Calculated properties

| formula | space group | system | theory | remark | result | measured |
|---|---|---|---|---|---|---|
| InScO3 | Imma, orthorhombic | fixed YScO3 cell | HSE06 hybrid DFT | - | theoretical smallest direct gap 2.627 eV | - |
| CoPt | Pmma, orthorhombic | - | PET-OMat-S (machine-learned potential) | not the ground state | shear modulus (Hill average) 71.00 GPa; Young's modulus (Hill average) 187.5 GPa; highest zone-centre vibration of the computed cell 216.8 cm⁻¹; Poisson's ratio (Hill average) 0.321; longitudinal speed of sound in a polycrystal 4.145 km/s; transverse speed of sound in a polycrystal 2.131 km/s | CoPt (phase not stated): Young's modulus = 196.13 GPa (tempered after quenching, partly ordered) |
| ordered AgGaTe0.5Se1.5 | C2, monoclinic | - | r2SCAN meta-GGA | - | energy of formation -0.5 eV/atom | - |
| La3CuGe3 | Imm2 | - | HISS | - | theoretical band gap 0.0 eV | - |